Relaxed structures from a DFT study of N on Si's site at the Si core of the Frank partial of vacancy type in SiC (P63mc)

They can include metastable forms and reference structures, such as a clean host or a free molecule. Learned potentials proposed many of the starting structures, and made any amorphous part.

The defect in the dipole's cell (C360NSi359, charge +1), relaxed in r2SCAN:
720
Lattice="15.9459 -19.0004 0.0069 16.0182 19.0004 0.1043 0 0 12.3107" pbc="T T T"
Si 19.473 -8.429 0.047
C 14.197 -6.49 0.049
C 21.252 -8.99 0.05
C 19.482 -6.539 0.068
Si 15.982 -5.928 0.065
Si 21.236 -5.859 0.07
C 16.032 -4.057 0.098
C 21.256 -3.99 0.09
C 10.711 -3.711 0.065
Si 17.794 -3.432 0.102
Si 12.55 -3.338 0.099
C 17.873 -1.559 0.137
Si 16.13 -0.933 0.15
C 8.988 2.863 0.118
C 19.455 3.434 0.142
Si 21.215 3.957 0.136
Si 16.02 4.06 0.143
C 10.686 5.604 0.113
Si 7.116 5.747 0.065
C 21.267 5.822 0.116
C 16.004 5.932 0.117
Si 12.454 6.375 0.115
Si 17.761 6.576 0.109
C 7.125 7.656 0.064
C 12.465 8.254 0.095
C 17.764 8.465 0.089
Si 10.657 8.681 0.085
Si 15.987 9.079 0.089
C 10.661 10.564 0.066
C 12.694 -1.512 0.179
Si 10.982 -0.871 0.23
Si 21.365 -0.86 0.173
C 16.119 0.933 0.177
Si 14.383 1.551 0.197
Si 19.493 1.574 0.213
C 14.286 3.41 0.156
Si 10.731 3.745 0.15
C 11.045 0.917 0.288
Si 9.224 1.022 0.395
C 21.252 1.019 0.417
Si 6.357 0.23 1.222
C 4.493 -0.358 1.347
C 7.999 -3.321 1.406
C 2.629 -2.903 1.447
Si 4.459 -2.307 1.419
Si 0.794 0.324 1.43
C 25.171 0.495 1.43
C 16.782 -16.753 1.473
C 18.616 -14.199 1.521
C 13.224 -14.045 1.506
Si 15.028 -13.488 1.516
Si 20.405 -13.516 1.547
C 15.036 -11.571 1.544
C 9.708 -11.134 1.52
Si 13.28 -10.828 1.537
C 7.941 -8.399 1.503
Si 11.512 -8.153 1.539
C 6.165 -5.679 1.478
Si 7.97 -5.228 1.463
C 30.894 -0.308 1.546
Si 27.19 0.535 1.515
C 6.348 2.286 1.479
Si 2.666 2.879 1.471
C 20.4 -11.584 1.573
Si 18.607 -10.993 1.561
C 18.598 -9.091 1.579
C 13.264 -8.936 1.556
C 23.923 -8.743 1.601
Si 16.83 -8.454 1.576
Si 22.118 -8.3 1.594
C 16.846 -6.564 1.6
C 22.119 -6.428 1.607
C 11.52 -6.271 1.556
Si 18.611 -5.931 1.609
Si 13.339 -5.834 1.59
Si 23.865 -5.704 1.601
C 18.649 -4.055 1.635
C 13.399 -3.984 1.634
C 23.846 -3.876 1.599
Si 15.183 -3.417 1.643
Si 20.398 -3.397 1.632
Si 9.818 -3.013 1.607
Si 25.505 -2.974 1.594
C 29.112 -2.935 1.573
Si 24.218 -1.11 1.56
C 27.356 2.511 1.577
Si 29.191 3.024 1.584
Si 8.037 3.307 1.631
Si 23.824 3.693 1.574
C 8.027 5.218 1.617
C 23.888 5.562 1.603
Si 25.719 5.962 1.602
Si 9.774 6.097 1.644
Si 20.405 6.5 1.64
C 9.794 7.982 1.627
Si 7.98 8.376 1.605
C 15.12 8.423 1.632
C 20.414 8.381 1.621
Si 23.984 8.71 1.611
Si 13.326 8.94 1.63
Si 18.651 9.076 1.624
C 13.318 10.841 1.609
C 18.641 10.973 1.607
Si 11.51 11.296 1.602
Si 22.2 11.41 1.603
Si 16.857 11.632 1.605
C 11.497 13.213 1.591
C 16.842 13.554 1.586
Si 13.219 14.083 1.585
Si 18.64 14.172 1.578
Si 14.975 16.751 1.561
C 15.279 -1.552 1.688
C 20.489 -1.535 1.665
Si 13.55 -0.915 1.717
Si 18.723 -0.931 1.679
C 13.568 0.927 1.749
C 18.665 0.932 1.728
Si 16.936 1.567 1.719
N 21.924 1.585 1.719
C 22.031 3.14 1.673
C 11.676 3.32 1.702
C 16.88 3.442 1.687
Si 13.404 3.99 1.691
Si 18.617 4.07 1.678
C 13.368 5.842 1.659
C 18.629 5.938 1.653
Si 15.119 6.538 1.654
C 9.952 -1.182 1.799
Si 11.827 1.506 1.803
C 8.766 -0.071 2.043
C 7.284 -0.561 2.609
Si 7.182 -2.512 2.9
Si 3.569 0.306 2.919
C 14.042 -16.693 3.013
Si 15.878 -16.096 3.019
C 15.911 -14.172 3.05
Si 12.372 -13.311 3.048
Si 8.844 -7.856 3.04
C 8.832 -5.956 3.019
Si 5.313 -4.95 3.009
C 5.347 -3.005 2.969
C 1.719 -0.325 2.958
Si 24.735 1.246 3.032
C 3.586 2.238 3.001
Si 5.404 2.909 3.027
Si 17.713 -13.553 3.063
C 17.715 -11.634 3.093
C 12.369 -11.399 3.071
Si 15.941 -10.967 3.087
Si 21.263 -10.881 3.121
Si 10.625 -10.583 3.059
C 15.936 -9.072 3.108
C 21.252 -8.99 3.128
C 10.595 -8.691 3.069
Si 14.178 -8.368 3.1
Si 19.473 -8.428 3.124
Si 24.797 -8.039 3.14
C 14.198 -6.49 3.126
C 19.484 -6.537 3.145
C 24.8 -6.164 3.138
Si 15.983 -5.927 3.142
Si 21.237 -5.857 3.148
Si 10.661 -5.575 3.094
Si 26.524 -5.273 3.136
C 10.71 -3.711 3.142
Si 22.994 -3.305 3.138
C 26.499 -3.339 3.13
Si 28.167 -2.344 3.11
C 23.175 -1.389 3.118
Si 21.39 -0.855 3.149
C 28.071 -0.273 3.062
Si 29.977 0.355 3.084
C 21.345 1.021 3.072
C 24.642 3.033 3.129
Si 26.56 3.309 3.13
C 5.381 4.873 3.079
C 26.575 5.217 3.145
Si 7.116 5.747 3.143
Si 23.062 6.306 3.143
C 7.125 7.657 3.141
C 23.071 8.183 3.148
C 10.661 10.565 3.144
C 21.303 10.839 3.144
C 15.973 10.981 3.147
Si 14.174 11.55 3.144
Si 19.538 11.584 3.142
C 14.148 13.493 3.126
C 19.529 13.504 3.121
Si 15.931 14.186 3.122
C 15.905 16.116 3.102
Si 17.731 16.749 3.088
C 16.034 -4.056 3.176
C 21.26 -3.984 3.161
Si 17.796 -3.431 3.179
Si 12.55 -3.338 3.177
C 17.876 -1.557 3.215
Si 16.132 -0.933 3.229
Si 19.544 1.576 3.23
C 8.988 2.863 3.196
C 14.288 3.41 3.235
C 19.467 3.432 3.216
Si 10.731 3.745 3.229
Si 21.227 3.95 3.204
Si 16.022 4.06 3.224
C 10.686 5.604 3.192
C 21.273 5.815 3.165
C 16.004 5.932 3.197
Si 12.453 6.375 3.194
Si 17.762 6.575 3.189
C 12.465 8.254 3.173
C 17.764 8.464 3.167
Si 10.657 8.681 3.163
Si 21.318 8.949 3.155
Si 15.987 9.079 3.167
C 12.694 -1.512 3.258
Si 10.982 -0.872 3.309
C 16.123 0.932 3.262
Si 14.386 1.551 3.28
C 11.045 0.917 3.368
Si 9.224 1.022 3.473
Si 6.356 0.23 4.3
C 4.493 -0.358 4.425
Si 7.97 -5.227 4.54
C 7.999 -3.321 4.483
C 2.629 -2.902 4.525
Si 4.458 -2.307 4.497
Si 0.796 0.324 4.508
C 25.366 0.411 4.537
Si 2.667 2.88 4.549
C 16.784 -16.752 4.551
C 18.616 -14.198 4.598
C 13.229 -14.04 4.582
Si 15.032 -13.486 4.592
Si 20.406 -13.515 4.625
C 15.038 -11.569 4.62
C 9.726 -11.109 4.6
Si 18.607 -10.992 4.639
Si 13.28 -10.827 4.614
C 13.263 -8.935 4.63
C 7.942 -8.395 4.579
Si 11.511 -8.153 4.614
C 11.52 -6.271 4.632
C 6.165 -5.678 4.555
Si 24.249 -1.122 4.641
C 30.899 -0.307 4.626
Si 27.267 0.51 4.614
C 6.348 2.286 4.557
Si 14.978 16.752 4.639
C 20.4 -11.584 4.651
C 18.599 -9.09 4.657
C 23.923 -8.742 4.678
Si 16.831 -8.452 4.653
Si 22.117 -8.299 4.672
C 16.849 -6.56 4.677
C 22.118 -6.427 4.684
Si 18.615 -5.924 4.686
Si 13.34 -5.834 4.666
Si 23.865 -5.707 4.677
C 13.4 -3.984 4.711
C 18.66 -4.044 4.709
C 23.847 -3.882 4.675
Si 15.184 -3.417 4.721
Si 20.409 -3.369 4.696
Si 9.818 -3.014 4.685
Si 25.509 -2.99 4.672
C 29.115 -2.936 4.653
C 20.524 -1.482 4.711
Si 18.746 -0.922 4.745
C 27.376 2.512 4.659
Si 29.2 3.029 4.665
Si 8.037 3.307 4.708
Si 23.86 3.804 4.689
C 8.027 5.219 4.695
C 23.928 5.639 4.677
C 13.368 5.842 4.737
C 18.636 5.932 4.729
Si 25.745 5.998 4.692
Si 9.774 6.097 4.722
Si 15.12 6.538 4.732
Si 20.411 6.494 4.713
C 9.794 7.983 4.705
Si 7.979 8.377 4.682
C 15.12 8.424 4.71
C 20.417 8.378 4.695
Si 23.989 8.716 4.687
Si 13.326 8.941 4.708
Si 18.653 9.074 4.701
C 13.318 10.841 4.686
C 18.642 10.973 4.684
Si 11.51 11.297 4.681
Si 22.2 11.411 4.68
Si 16.858 11.632 4.682
C 11.497 13.214 4.669
C 16.842 13.554 4.664
Si 13.22 14.083 4.663
Si 18.64 14.172 4.656
C 15.282 -1.552 4.767
Si 13.552 -0.916 4.795
C 13.57 0.926 4.829
C 18.736 0.94 4.783
Si 22.212 1.53 4.829
Si 16.974 1.568 4.786
C 11.677 3.32 4.78
C 16.891 3.441 4.764
C 22.084 3.366 4.754
Si 13.406 3.99 4.77
Si 18.63 4.061 4.759
C 9.952 -1.182 4.877
Si 11.829 1.506 4.882
C 8.766 -0.071 5.121
C 7.283 -0.561 5.687
C 5.346 -3.005 6.047
Si 7.182 -2.512 5.978
C 1.72 -0.325 6.038
Si 3.568 0.306 5.998
Si 24.514 1.267 5.967
C 14.046 -16.692 6.093
Si 15.879 -16.095 6.097
C 15.912 -14.17 6.127
Si 17.713 -13.552 6.141
Si 12.382 -13.298 6.128
Si 10.635 -10.571 6.14
C 10.598 -8.682 6.148
Si 8.845 -7.853 6.118
C 8.832 -5.954 6.096
Si 5.313 -4.949 6.086
C 3.586 2.238 6.079
Si 5.404 2.909 6.105
C 17.715 -11.633 6.17
C 12.38 -11.387 6.15
Si 15.941 -10.966 6.164
Si 21.263 -10.88 6.198
C 15.936 -9.071 6.184
C 21.251 -8.989 6.206
Si 14.178 -8.367 6.177
Si 19.473 -8.427 6.202
Si 24.797 -8.038 6.218
C 14.198 -6.488 6.202
C 19.483 -6.535 6.222
C 24.8 -6.163 6.216
Si 15.985 -5.926 6.219
Si 21.234 -5.849 6.223
Si 10.662 -5.575 6.171
Si 26.524 -5.271 6.216
C 21.255 -3.972 6.236
C 10.711 -3.711 6.22
Si 22.998 -3.309 6.216
C 26.5 -3.336 6.211
Si 28.172 -2.343 6.192
C 23.174 -1.406 6.197
C 28.098 -0.276 6.157
Si 29.984 0.355 6.172
C 24.696 3.088 6.191
Si 26.551 3.324 6.208
C 5.381 4.874 6.157
C 26.598 5.242 6.221
Si 7.115 5.748 6.221
Si 23.069 6.33 6.225
C 7.124 7.657 6.219
C 23.074 8.2 6.227
C 17.767 8.464 6.244
Si 10.656 8.682 6.241
Si 21.318 8.952 6.232
Si 15.989 9.079 6.244
C 10.661 10.565 6.221
C 21.302 10.842 6.221
C 15.974 10.981 6.225
Si 14.174 11.551 6.222
Si 19.537 11.585 6.219
C 14.148 13.493 6.205
C 19.528 13.505 6.199
Si 15.931 14.186 6.2
C 15.905 16.117 6.181
Si 17.731 16.75 6.167
C 16.038 -4.054 6.252
Si 17.802 -3.428 6.254
Si 12.551 -3.338 6.254
C 17.891 -1.552 6.285
C 12.695 -1.513 6.335
Si 16.143 -0.932 6.302
Si 21.377 -0.896 6.279
C 16.145 0.933 6.329
Si 19.56 1.562 6.341
C 8.988 2.863 6.273
C 14.293 3.41 6.312
C 19.49 3.427 6.298
Si 10.731 3.745 6.306
Si 21.242 3.99 6.295
Si 16.028 4.058 6.301
C 10.685 5.605 6.269
C 21.273 5.847 6.258
C 16.008 5.931 6.273
Si 12.453 6.375 6.271
Si 17.766 6.573 6.266
C 12.465 8.254 6.251
Si 10.982 -0.872 6.386
C 11.045 0.916 6.445
C 21.309 0.933 6.374
Si 14.399 1.551 6.352
Si 9.224 1.022 6.551
Si 6.356 0.23 7.378
C 4.492 -0.358 7.503
C 25.277 0.457 7.545
C 16.783 -16.752 7.63
C 6.164 -5.678 7.632
Si 7.97 -5.227 7.618
C 7.999 -3.321 7.561
C 2.628 -2.902 7.604
Si 4.458 -2.307 7.575
Si 0.795 0.324 7.589
C 6.348 2.286 7.635
Si 2.666 2.88 7.627
C 18.616 -14.198 7.676
C 13.232 -14.038 7.661
Si 15.032 -13.485 7.671
Si 20.405 -13.515 7.703
C 15.04 -11.568 7.698
C 20.399 -11.584 7.728
C 9.728 -11.102 7.676
Si 18.607 -10.991 7.716
Si 13.285 -10.822 7.693
C 18.598 -9.09 7.734
C 13.265 -8.931 7.71
Si 16.83 -8.452 7.731
C 7.943 -8.39 7.658
Si 22.115 -8.296 7.749
Si 11.513 -8.149 7.694
C 11.521 -6.268 7.711
Si 13.341 -5.833 7.744
C 29.114 -2.936 7.734
Si 24.239 -1.105 7.715
C 30.901 -0.307 7.71
Si 27.204 0.529 7.664
C 27.369 2.519 7.733
Si 29.193 3.028 7.741
Si 23.873 3.803 7.75
C 11.497 13.214 7.748
C 16.841 13.555 7.742
Si 13.22 14.084 7.742
Si 18.64 14.173 7.734
Si 14.978 16.753 7.719
C 23.921 -8.741 7.756
C 16.847 -6.562 7.756
C 22.115 -6.422 7.761
Si 18.612 -5.928 7.764
Si 23.865 -5.706 7.756
C 18.653 -4.052 7.789
C 13.403 -3.984 7.788
C 23.846 -3.883 7.755
Si 15.187 -3.416 7.797
Si 20.401 -3.387 7.789
Si 9.819 -3.014 7.762
Si 25.504 -2.978 7.753
C 15.287 -1.551 7.84
C 20.508 -1.522 7.821
Si 18.743 -0.927 7.832
Si 8.037 3.307 7.786
C 16.894 3.441 7.841
C 22.088 3.362 7.838
Si 13.406 3.99 7.845
Si 18.636 4.059 7.835
C 8.026 5.219 7.772
C 23.931 5.645 7.751
C 13.369 5.841 7.814
C 18.638 5.933 7.807
Si 25.751 6.004 7.765
Si 9.773 6.098 7.8
Si 15.121 6.538 7.808
Si 20.41 6.51 7.795
C 9.793 7.983 7.782
Si 7.979 8.378 7.76
C 15.121 8.423 7.787
C 20.415 8.389 7.776
Si 23.992 8.723 7.767
Si 13.326 8.941 7.785
Si 18.653 9.078 7.779
C 13.318 10.841 7.764
C 18.641 10.976 7.762
Si 11.51 11.297 7.759
Si 22.2 11.412 7.758
Si 16.857 11.633 7.76
Si 13.556 -0.916 7.87
C 13.576 0.926 7.9
C 18.72 0.938 7.88
Si 16.971 1.566 7.87
C 11.678 3.32 7.856
C 9.952 -1.183 7.954
Si 11.832 1.505 7.956
Si 22.179 1.522 8.013
C 8.766 -0.071 8.198
C 7.284 -0.561 8.764
Si 24.481 1.276 9.017
C 5.347 -3.005 9.124
Si 7.182 -2.512 9.055
C 1.719 -0.325 9.117
Si 3.568 0.306 9.076
C 14.04 -16.692 9.17
Si 15.875 -16.096 9.175
C 15.911 -14.171 9.206
Si 17.712 -13.553 9.219
Si 12.38 -13.297 9.204
C 17.715 -11.633 9.248
C 12.381 -11.386 9.227
Si 15.941 -10.967 9.243
Si 10.635 -10.571 9.218
C 10.598 -8.682 9.228
Si 8.845 -7.853 9.198
C 8.833 -5.954 9.176
Si 5.313 -4.95 9.164
C 28.057 -0.27 9.222
Si 29.963 0.356 9.244
C 3.585 2.238 9.157
Si 5.404 2.909 9.182
C 5.381 4.873 9.235
Si 17.73 16.75 9.245
Si 21.263 -10.88 9.276
C 15.935 -9.071 9.263
C 21.251 -8.989 9.283
Si 14.178 -8.366 9.256
Si 19.472 -8.428 9.28
Si 24.796 -8.038 9.297
C 14.198 -6.488 9.281
C 19.482 -6.537 9.301
C 24.798 -6.164 9.295
Si 15.984 -5.927 9.298
Si 21.233 -5.853 9.306
Si 10.662 -5.575 9.25
Si 26.522 -5.271 9.294
C 16.036 -4.055 9.331
C 21.252 -3.979 9.326
C 10.712 -3.711 9.298
Si 17.799 -3.43 9.335
Si 12.551 -3.338 9.331
Si 22.992 -3.31 9.294
C 26.495 -3.338 9.29
Si 28.16 -2.337 9.267
C 23.161 -1.413 9.276
C 24.693 3.092 9.266
Si 26.543 3.325 9.28
C 26.598 5.244 9.297
C 10.686 5.605 9.346
Si 7.115 5.748 9.298
C 16.006 5.932 9.35
C 21.272 5.851 9.337
Si 23.07 6.33 9.301
Si 12.453 6.375 9.348
Si 17.764 6.575 9.341
C 7.124 7.657 9.297
C 23.074 8.2 9.304
C 12.465 8.254 9.328
C 17.766 8.465 9.321
Si 10.656 8.682 9.319
Si 21.318 8.953 9.313
Si 15.988 9.079 9.322
C 10.661 10.565 9.299
C 21.302 10.842 9.3
C 15.973 10.981 9.303
Si 14.174 11.551 9.3
Si 19.537 11.585 9.297
C 14.148 13.493 9.283
C 19.529 13.505 9.277
Si 15.93 14.186 9.278
C 15.904 16.116 9.26
C 17.885 -1.556 9.369
C 12.696 -1.512 9.41
Si 16.139 -0.933 9.382
Si 21.366 -0.901 9.38
C 16.133 0.932 9.408
Si 14.392 1.551 9.429
Si 19.542 1.561 9.441
C 8.988 2.863 9.35
C 14.29 3.41 9.388
C 19.487 3.428 9.38
Si 10.731 3.745 9.383
Si 21.241 3.994 9.371
Si 16.024 4.059 9.375
Si 10.983 -0.872 9.462
C 11.046 0.916 9.52
C 21.284 0.928 9.54
Si 9.225 1.022 9.627
Si 6.357 0.23 10.456
C 8 -3.321 10.639
C 4.493 -0.358 10.58
C 25.24 0.467 10.627
C 16.78 -16.753 10.708
C 13.228 -14.04 10.739
Si 15.029 -13.487 10.749
C 7.942 -8.396 10.738
C 6.165 -5.678 10.711
Si 7.97 -5.227 10.696
C 2.629 -2.903 10.681
Si 4.459 -2.307 10.653
Si 0.79 0.324 10.666
Si 27.172 0.534 10.735
C 6.348 2.286 10.712
Si 2.665 2.879 10.705
C 18.615 -14.198 10.754
Si 20.405 -13.516 10.781
C 15.038 -11.57 10.777
C 20.399 -11.584 10.806
C 9.727 -11.106 10.752
Si 18.606 -10.993 10.794
Si 13.282 -10.824 10.771
C 18.598 -9.091 10.812
C 13.264 -8.933 10.789
C 23.923 -8.743 10.834
Si 16.83 -8.453 10.809
Si 22.117 -8.3 10.827
Si 11.511 -8.153 10.775
C 16.847 -6.562 10.834
C 22.117 -6.429 10.839
C 11.519 -6.271 10.791
Si 18.612 -5.928 10.843
Si 13.339 -5.834 10.823
Si 23.864 -5.705 10.835
C 23.842 -3.881 10.835
Si 9.819 -3.013 10.84
Si 25.5 -2.978 10.831
C 29.109 -2.933 10.81
Si 24.23 -1.106 10.786
C 30.886 -0.307 10.785
C 27.36 2.518 10.809
Si 29.185 3.026 10.816
Si 23.87 3.801 10.82
C 8.027 5.219 10.85
C 23.928 5.641 10.829
Si 25.749 6 10.839
Si 7.979 8.376 10.838
Si 23.99 8.715 10.847
C 13.318 10.841 10.842
C 18.641 10.974 10.84
Si 11.509 11.297 10.836
Si 22.201 11.411 10.837
Si 16.858 11.632 10.838
C 11.496 13.214 10.825
C 16.842 13.554 10.819
Si 13.218 14.085 10.819
Si 18.64 14.172 10.812
Si 14.973 16.752 10.796
C 18.653 -4.05 10.87
C 13.4 -3.984 10.866
Si 15.184 -3.417 10.875
Si 20.401 -3.381 10.878
C 15.281 -1.552 10.918
C 20.502 -1.504 10.925
Si 13.552 -0.916 10.947
Si 18.731 -0.927 10.917
Si 16.952 1.567 10.95
Si 8.037 3.307 10.863
C 11.676 3.32 10.933
C 16.883 3.442 10.917
C 22.084 3.369 10.915
Si 13.405 3.99 10.922
Si 18.622 4.065 10.908
C 13.368 5.841 10.891
C 18.632 5.935 10.884
Si 9.774 6.097 10.877
Si 15.12 6.538 10.885
Si 20.408 6.499 10.876
C 9.794 7.982 10.86
C 15.12 8.423 10.865
C 20.416 8.382 10.857
Si 13.326 8.941 10.862
Si 18.653 9.076 10.857
C 9.953 -1.182 11.031
C 13.569 0.926 10.978
C 18.695 0.935 10.966
Si 11.828 1.506 11.033
Si 22.155 1.538 11.153
C 8.767 -0.071 11.276
C 7.284 -0.561 11.842
Si 7.182 -2.512 12.133
Si 24.425 1.277 12.102
C 14.035 -16.693 12.247
Si 5.314 -4.95 12.242
C 5.347 -3.005 12.202
C 1.719 -0.325 12.192
Si 3.568 0.305 12.152
C 3.586 2.238 12.234
Si 15.874 -16.097 12.252
C 15.909 -14.173 12.284
Si 17.711 -13.554 12.297
Si 12.374 -13.302 12.282
C 17.714 -11.634 12.326
C 12.376 -11.391 12.306
Si 15.94 -10.968 12.321
Si 10.627 -10.583 12.298
C 15.935 -9.072 12.341
C 10.596 -8.69 12.308
Si 14.177 -8.368 12.334
Si 8.844 -7.856 12.276
C 8.832 -5.956 12.253
Si 10.661 -5.575 12.328
Si 28.155 -2.343 12.344
C 28.029 -0.273 12.299
Si 29.959 0.357 12.322
Si 5.404 2.909 12.26
C 24.69 3.077 12.337
C 5.381 4.873 12.312
C 15.904 16.116 12.335
Si 17.73 16.749 12.322
Si 21.263 -10.881 12.354
Si 24.796 -8.039 12.374
C 24.799 -6.164 12.373
Si 26.522 -5.273 12.37
Si 22.987 -3.304 12.371
C 26.494 -3.341 12.365
C 23.154 -1.397 12.358
Si 26.533 3.318 12.35
C 26.591 5.233 12.375
Si 23.061 6.303 12.381
C 23.071 8.181 12.385
Si 21.318 8.949 12.391
C 21.303 10.839 12.378
C 15.973 10.981 12.38
Si 14.174 11.55 12.377
Si 19.538 11.584 12.375
C 14.148 13.493 12.36
C 19.529 13.504 12.354
Si 15.93 14.186 12.355
